Within BLYP, β1-Cu3Al (uniaxial strain ∥ [111]: +1.5%) is found to have a density of states within about 0.2 eV of the Fermi energy of 0.272 states/eV per atom, a Fermi velocity averaged over the Fermi surface of 11.97 10⁵ m/s, a total energy per atom referenced to zero strain of 2.157 meV/atom and a σ (uniaxial, tension positive) of 3.305 GPa. Within BLYP, Cu2InAuSn2 intermetallic in P-4m2, no. 115 is found to have a density of states within about 0.2 eV of the Fermi energy of 0.413 states/eV per atom. the indium bismuth oxide InBiO2 in P63/mmc, no. 194 (ε_biax = -2.4% in the (11-20) plane) was studied in PBEsol, where its density of states within about 0.2 eV of the Fermi energy equals 0.148 states/eV per atom and its mean in-plane stress (negative in compression) equals -5.270 GPa. Within optB88-vdW, the vanadium tungsten silicide V2WSi6 in C222, no. 21 is found to have a density of states within about 0.2 eV of the Fermi energy of 0.463 states/eV per atom. Within vdW-DF2, ScMoV4 intermetallic in F-43m, no. 216 (same cell size and shape as ScMoCr4) is found to have a density of states within about 0.2 eV of the Fermi energy of 1.629 states/eV per atom. Within HSE06, HfMoSi2C4 in P3m1 is found to have a density of states within about 0.2 eV of the Fermi energy of 0.196 states/eV per atom, an arithmetic mean of the Voigt and Reuss shear moduli of 35.65 GPa, a Young's modulus E in the Hill approximation of 101.0 GPa, a stiffness matrix element C11 of 327.7 GPa, a stiffness matrix element C12 of 116.3 GPa and a stiffness matrix element C13 of 131.1 GPa. the platinum palladium silicide Pt2PdSi in Fmmm, no. 69 (same cell size and shape as Pt2PdAl) was studied in LAK, where its density of states within about 0.2 eV of the Fermi energy equals 0.237 states/eV per atom. Within r2SCAN, PdIrGe in P4/nmm is found to have a density of states within about 0.2 eV of the Fermi energy of 0.624 states/eV per atom, a direction-averaged ω_p of 4.733 eV, a ħω_p,ab of 4.920 eV, a c-axis Drude plasma frequency of 4.335 eV, a direction-averaged ρλ of 10.58 10⁻¹⁶ Ω m² and an in-plane ρλ product of 10.16 10⁻¹⁶ Ω m².